Simulation summary

Formula  Space group  Method  Result
orthorhombic CoAl6  Cmcm, #63  r²SCAN+rVV10  width of the hyperbolic range of photon energy 0.00 eV; chroma C* 4; lightness L* 86; redness a* 0.00; yellowness b* 4; least plasma energy over polarisations 4.56 eV
tetragonal NbCuGe  P4/nmm, #129  r2SCAN  width of the hyperbolic range of photon energy 0.00 eV; chroma C* 2; lightness L* 76; redness a* 2; yellowness b* -1; least plasma energy over polarisations 2.47 eV
tetragonal NdScGe  I4/mmm, #139  r2SCAN  width of the hyperbolic range of photon energy 0.00 eV; chroma C* 4; lightness L* 74; redness a* 3; yellowness b* 2; least plasma energy over polarisations 1.48 eV
orthorhombic HfNb2Mo  Immm, #71  r²SCAN+rVV10  width of the hyperbolic range of photon energy 0.00 eV; chroma C* 3; lightness L* 79; redness a* 2; yellowness b* 3; least plasma energy over polarisations 5.38 eV
LaPd6Sn4  P-6m2  r2SCAN  width of the hyperbolic range of photon energy 0.00 eV; chroma C* 5; lightness L* 77; redness a* -1; yellowness b* 5; least plasma energy over polarisations 3.27 eV
ThCoC2  Amm2  r2SCAN  width of the hyperbolic range of photon energy 0.00 eV; chroma C* 2; lightness L* 72.8; redness a* 0.00; yellowness b* 2; least plasma energy over polarisations 2.62 eV
orthorhombic Tm2Co3Ga9  Cmcm, #63  r2SCAN  width of the hyperbolic range of photon energy 0.00 eV; chroma C* 1; lightness L* 78; redness a* 1; yellowness b* -0.5; least plasma energy over polarisations 2.44 eV
Ti3MoGa2  Cmmm  r2SCAN  width of the hyperbolic range of photon energy 0.00 eV; chroma C* 2; lightness L* 79; redness a* -1; yellowness b* 2; least plasma energy over polarisations 2.25 eV
orthorhombic PuIn5  Cmmm, #65  r2SCAN  width of the hyperbolic range of photon energy 0.00 eV; chroma C* 1; lightness L* 88.9; redness a* 0.00; yellowness b* -1; least plasma energy over polarisations 2.66 eV
monoclinic Sc3PdGa3  C2/m, #12  r2SCAN  width of the hyperbolic range of photon energy 0.00 eV; chroma C* 8; lightness L* 75.6; redness a* 0.00; yellowness b* 8; least plasma energy over polarisations 1.82 eV
tetragonal SmCu2Ge2  I4/mmm, #139  r2SCAN  width of the hyperbolic range of photon energy 0.00 eV; chroma C* 4; lightness L* 75; redness a* 4; yellowness b* -1; least plasma energy over polarisations 5.08 eV
NbO  Pm-3m  r2SCAN  width of the hyperbolic range of photon energy 0.00 eV; chroma C* 11; lightness L* 81; redness a* -8; yellowness b* 7; least plasma energy over polarisations 5.37 eV
Zr3RuO  Cmcm  r2SCAN  width of the hyperbolic range of photon energy 0.00 eV; chroma C* 2; lightness L* 77; redness a* 0.00; yellowness b* 2; least plasma energy over polarisations 2.77 eV
ZnGaSnSb3  Imm2  r²SCAN+rVV10  width of the hyperbolic range of photon energy 0.00 eV; chroma C* 5; lightness L* 70; redness a* 1; yellowness b* -4; share of sunlight that a flat surface absorbs 57 %
orthorhombic Li6Sr5  Cmmm, #65  r2SCAN  width of the hyperbolic range of photon energy 0.00 eV; chroma C* 4; lightness L* 94; redness a* 0.00; yellowness b* 4; least plasma energy over polarisations 3.52 eV
rhombohedral GeSb3Se6  R3, #146  r2SCAN  width of the hyperbolic range of photon energy 0.00 eV; chroma C* 2; lightness L* 72; redness a* -1; yellowness b* -2; least plasma energy over polarisations 1.14 eV
Ti5Ru  C2/m  r2SCAN  width of the hyperbolic range of photon energy 0.00 eV; chroma C* 1; lightness L* 80; redness a* -1; yellowness b* 0.0; least plasma energy over polarisations 2.81 eV
tetragonal ScZr2In  I4/mmm, #139  r2SCAN  width of the hyperbolic range of photon energy 0.00 eV; chroma C* 4; lightness L* 79.8; redness a* 4; yellowness b* 1; least plasma energy over polarisations 2.19 eV
monoclinic Hf4Zn2O  C2/m, #12  r2SCAN  width of the hyperbolic range of photon energy 0.00 eV; chroma C* 4; lightness L* 74.7; redness a* 4; yellowness b* 2; least plasma energy over polarisations 2.87 eV
MnP-type tungsten monophosphide  Pnma, #62  r2SCAN  width of the hyperbolic range of photon energy 0.00 eV; chroma C* 5; lightness L* 77.7; redness a* 1; yellowness b* 4; least plasma energy over polarisations 2.77 eV
cubic Nb6RhAu  Pm-3, #200  r2SCAN  width of the hyperbolic range of photon energy 0.00 eV; chroma C* 1.5; lightness L* 85; redness a* -1; yellowness b* -1; least plasma energy over polarisations 2.96 eV
orthorhombic ErMnSi  Pnma, #62  r2SCAN  width of the hyperbolic range of photon energy 0.00 eV; chroma C* 4; lightness L* 73; redness a* -2; yellowness b* -3; least plasma energy over polarisations 1.85 eV
tetragonal Zr6Pb2O  P4/mnc, #128  r2SCAN  width of the hyperbolic range of photon energy 0.00 eV; chroma C* 2; lightness L* 75.3; redness a* 2; yellowness b* 1; least plasma energy over polarisations 2.27 eV
tetragonal Ta4GeB  P4/mcc, #124  r2SCAN  width of the hyperbolic range of photon energy 0.00 eV; chroma C* 3; lightness L* 78; redness a* 0.00; yellowness b* 3; least plasma energy over polarisations 3.04 eV